Calculated properties

With SCAN, we obtain for TaI3Br (space group C2/m) (remark: doubtful) a directional harmonic mean hole mass ⟨1/mh*⟩⁻¹ of 0.745 mₑ.

With MN15-L, we obtain for Au2CdSiS4 (space group I-42m) a directional harmonic mean hole mass ⟨1/mh*⟩⁻¹ of 0.397 mₑ.